DFT results

| crystal | case | method | remark | result |
|---|---|---|---|---|
| a-InGaZnO (In:Ga:Zn = 4:2:3) | In atom (neighbours O at 2.06, 2.10, 2.11, 2.17 and 2.22 Å; nearest metal In at 3.24 Å; 4.01 Å from the defect) at an O vacancy (charge +1; the missing O was bonded to 2 In and 1 Ga; nearest metals Ga at 1.7 Å, In at 2.0 Å, In at 2.1 Å, In at 3.1 Å and Ga at 3.2 Å) | LAK on r²SCAN geometries | not checked against measurements; a learned potential made the glass; the isotropic part lacks core polarization; this form is never the stable one in HSE06 | a_iso(¹¹⁵In) 154 MHz; weakest principal hyperfine coupling to the indium-115 nucleus 148 MHz; A_mid(¹¹⁵In) (hyperfine principal value of intermediate magnitude) 149 MHz; largest-magnitude principal value of the ¹¹⁵In hyperfine tensor 164 MHz |
| Pb-substituted rutile TiO2 (12-f.u. supercell, 1 Pb_Ti, 1 oxygen vacancy) | zero-stress geometry in Pm, lowest-energy atomic arrangement found, directions of the perfect rutile cell, taking a ≤ b | DFT (LDA) | not checked against measurements; the rutile cell is partly reconstructed; the rutile cell can't hold a distortion that may lower it; the cell is polar, so this may be a frozen ferroelectric's response; undoped rutile TiO2 comes out much too soft; includes local shifts around the defects | P_ion (formal charges) 16.6 μC cm⁻² |